gas-phase dissociative ionization e⁻ + SiCl2(NMe3) → SiCl2 + NMe3⁺ + 2 e⁻ by CCSD(T)//ωB97X-D3(BJ) (remark: not checked against measurements) -> thermochemical onset at 0 K 9.03 eV
HfO2 (Pca21), W on Hf's site by G0W0@r2SCAN + r2SCAN relaxation energies (remark: spin-orbit coupling matters here, and is left out; less sure for a partly filled d or f shell; the host's gap may be too narrow; not converged with the cell's size; not checked against measurements) -> (2+/+) double donor level above the valence band 3.02 eV, (3-/4-) transition level above the valence band 5.43 eV
CHCOH adsorbed on Ir(211) by optB88-vdW//rev-vdW-DF2 (remark: the same calculation in rev-vdW-DF2 missed its lab check on binding energies) -> ΔG of adsorption at 200 °C and a pressure of 10 Pa, harmonic adsorbate model -2.46 eV, ΔG of adsorption at 300 °C and a pressure of 10 Pa, harmonic adsorbate model -2.18 eV, ΔG of adsorption at 400 °C and a pressure of 10 Pa, harmonic adsorbate model -1.89 eV
interstitial H in amorphous In-Ga-Zn oxide (In:Ga:Zn = 1:3:6) by HISS (remark: a learned potential made the glass; the activation energy is too high, to judge by measurements) -> standard deviation over samples of the barrier to long-range migration out of the deepest site, charge state +1 0.11 eV
NiAl(110) (clean surface), surface Al atom (bonded to 6 Ni and 4 Al, and to Ni of the adsorbate; level with the adsorbate-free surface's top heavy atom; one of 2 alike) beside intact adsorbed Ni(CO)4, coverage 1.08 × 10¹⁴ cm⁻² by r2SCAN on r2SCAN+rVV10 geometries (remark: partly dissociated, with a bond stretched by over 18%; at best metastable, as a reacted form is lower) -> initial-state Bader charge of Al (no core hole) 1.54 e, Bader charge of Al with the core hole (hole charge included) -0.03 e
β-Si3N4, Cd_Si, lowest-energy configuration for each charge state by r2SCAN (remark: the spin is unsure; not checked against measurements) -> relaxation volume ΔV_rel of the 0 charge state 15.3 Å^3
amorphous InGaZnO4 of low density (5.24 g/cm³), O atom (bonded to 3 In and 1 Ga; to 3 In without the defect; 3.69 Å from the defect) at interstitial H (charge -1; as a hydroxyl; nearest metals In at 2.6 Å, Zn at 2.6 Å, Ga at 3.0 Å, Ga at 3.0 Å and Ga at 3.1 Å) by r2SCAN (remark: such values missed their lab check; a learned potential made the glass; metals trap two of the electrons, and in HSE06 such forms are almost never as stable as charge +1) -> ¹⁷O quadrupolar coupling constant C_Q 2.21 MHz, electric-field-gradient (EFG) asymmetry η 0.42
In-doped polar orthorhombic HfO2 (Pca2₁) with In on 6.25% of cation sites and charge-compensating vacancies on 1.56% of O sites, (111) film, -2% biaxial strain, one Hf30In2O63 SQS by r2SCAN (remark: not checked against measurements) -> a 5.209 Å, lattice parameter b 5.005 Å, unit-cell dimension along the c axis 5.047 Å
rutile TiO2–SiO2 with (100) superlattice ordering, alternating 5 and 1 cation planes, relaxed to zero stress, space group P2/m, ideal rutile axes, single-domain response at constant strain and 0 K by LDA (remark: the same calculation in r2SCAN+rVV10 missed its lab check; undoped rutile TiO2 comes out much too soft) -> orientationally averaged static dielectric constant 96.6, out-of-plane static dielectric constant 56.9, static dielectric tensor component ε_aa 57.0, static ε_r along b 65.1, static relative permittivity along the c axis 168
rock-salt ZrN by RPBE -> lattice constant a 4.6188 Å [measured: a = 4.577 Å (fcc)]
amorphous SiO2 with 4.1×10¹⁴ OH/cm², reaction O-H* + HfCp(NMe2)3 → O-Hf(C5H5)(NMe2)2* + HNMe2 (HfCp(NMe2)3 = (cyclopentadienyl)tris(dimethylamido)hafnium) at a full inhibitor layer of acetic acid (bound by AcOH + OH* → C2H3O2* + H2O; 3.4 per nm²), simulation cell cross-section 1.45 nm² by optB88-vdW//r2SCAN+rVV10 (remark: not checked against measurements; one patch of a glass that a learned potential made; the slab has a lower form) -> final-state energy with products adsorbed, relative to reactants at infinite separation -0.45 eV, reaction energy between isolated reactants and isolated products -0.47 eV
the gas-phase reaction MoF4Cl → MoF4 + Cl by ωB97M(2)//PBE0-D3(BJ) -> BDE at 298 K 265.6 kJ/mol
Si(OSiH3)(OH)2-OSiH3 + NH4⁺/F⁻ (aqueous Si–O cleavage, SiO2 cluster model), 1 M pre-complexed etchant, +3 explicit H2O, associative route by ωB97M-V/SMD//B3LYP-D4 (remark: this method missed its lab check) -> gas-phase ΔE_el part of the activation Gibbs energy at 25 °C -49.8 kJ/mol, continuum solvation term of the activation Gibbs energy ΔG‡ at 25 °C 34.7 kJ/mol, ΔZPVE term in ΔG‡ (25 °C) 15.7 kJ/mol, thermal enthalpy contribution to the Gibbs free energy of activation at 25 °C -5.2 kJ/mol, entropy term (-TΔS) of the free energy barrier at 25 °C 69.0 kJ/mol
gas-phase reaction NbF5 → NbF4 + F by r2SCAN-D4//PBE0-D3(BJ) (remark: not checked against measurements) -> BDE at 298 K 535.6 kJ/mol
the reaction CHCHCHC(CH)CHC* → CCHCHC(CH)CHC* + H* on Ru(0001) by r2SCAN+rVV10//rev-vdW-DF2 (remark: not checked against measurements) -> ΔE_r (each adsorbed species calculated separately) -0.38 eV
amorphous 2:1:1 indium-gallium-zinc oxide, O atom (bonded to 4 In; 3.27 Å from the defect) at an O vacancy holding one H (charge -1; as H on metal; the missing O was bonded to 1 In, 1 Ga and 1 Zn; nearest metals Zn at 1.9 Å, In at 2.2 Å, Ga at 2.4 Å, Ga at 3.0 Å and Ga at 3.4 Å) by r2SCAN (remark: not checked against measurements; a learned potential made the glass; metals trap two of the electrons, and in HSE06 such forms are almost never as stable as charge +1; includes a lasting rearrangement of the glass; without the cell's charged background, about 0.2 eV higher per unit of positive charge; with the core hole its sign may differ) -> initial-state oxygen 1s core-electron binding energy minus its mean value in the film without defects 0.03 eV, initial-state oxygen 1s core-electron binding energy minus that of the same atom without the defect 0.01 eV
amorphous Ga-Zn oxide (Ga:Zn = 1:1), O atom (bonded to 1 Ga and 3 Zn; 2.82 Å from the defect) at interstitial H (charge -1; as H on metal; nearest metals Ga at 1.6 Å, Zn at 2.4 Å, Ga at 3.0 Å, Ga at 3.2 Å and Zn at 3.3 Å) by r2SCAN (remark: such values missed their lab check; a learned potential made the glass; usually not the lowest form at this charge) -> ¹⁷O quadrupolar coupling constant C_Q 2.98 MHz, electric-field-gradient (EFG) asymmetry η 0.65
polar orthorhombic (Pca21) Hf0.5Zr0.5O2 with Gd on 6.25% of the cation sites and compensating vacancies on 1.56% of the O sites, (001) film at -3% biaxial strain, one quasi-random Hf15Zr15Gd2O63 cell, lowest unconstrained path found for polarization reversal in 32 formula units by HSE06 on r2SCAN+rVV10 geometries (remark: not checked against measurements; the path passes a structure below both polar states) -> barrier height for polarization switching 25.0 meV per formula unit
individual Ne atom on a defect-free, free-standing trigonal prismatic (1H) MoSe2 monolayer by HSE06-D3(BJ) on r2SCAN+rVV10 geometries (remark: r2SCAN+rVV10 missed its lab check on the few such cases measured; partly strain, at r2SCAN+rVV10's lattice constant) -> energy at the translocation transition state relative to the isolated gas species and membrane 7.23 eV, ΔE‡ for passage through the sheet from the physisorption well 7.27 eV, barrier from the energy minimum inside the pore to the highest point along the translocation pathway 0.129 eV
transition state of the gas-phase ligand exchange Ni(acac)2 + BH3 → NiH(acac) + BH2OC(CH3)(CHC(CH3)(O)), triplet path, step 2 of 2; acac: acetylacetonate by ωB97X-D3(BJ) -> Ni–O separation for the bond that undergoes scission in the reaction 2.13 Å, Ni-O Mayer bond order (bond broken by the reaction) 0.20, B–H separation for the bond that undergoes scission in the reaction 1.94 Å, B-H Mayer bond order (bond broken by the reaction) 0.26, Ni–H distance (bond formed in the reaction) 1.57 Å, Mayer bond order of the new Ni–H bond made by the reaction 0.72
clean (100)-oriented TiN surface, reaction MoCl5 → MoCl5* (between the inhibitors) at a full inhibitor layer of aniline (bound by aniline → C6H6N* + ½ H2; 4.5 per nm²), simulation cell cross-section 1.78 nm² by optB88-vdW//r2SCAN+rVV10 (remark: not checked against measurements) -> final-state energy with products adsorbed, relative to reactants at infinite separation -1.42 eV
amorphous 1:2:1 indium-gallium-zinc oxide, O atom (bonded to 3 Ga; 3.78 Å from the defect) at an O vacancy holding one H (charge -1; as H on metal; the missing O was bonded to 2 In and 1 Ga; nearest metals Ga at 1.6 Å, In at 1.9 Å, In at 2.3 Å, In at 3.2 Å and Zn at 3.3 Å) by HSE06 on r2SCAN geometries (remark: such values missed their lab check; a learned potential made the glass; metals trap two of the electrons, and in HSE06 such forms are almost never as stable as charge +1) -> ¹⁷O quadrupolar coupling constant C_Q 6.16 MHz
gas-phase dissociation Fe(acac) → Fe + acac, acac: acetylacetonato by PBE0-D3(BJ)//ωB97X-D3(BJ) (remark: not checked against measurements; a ground state's spin is unsure) -> bond dissociation energy (BDE) at 0 K 3.53 eV
2H-WS2, F_S by HSE06 (remark: this method missed its lab check) -> max. stable charge state q 1 e, q_min (lowest stable charge state) -1 e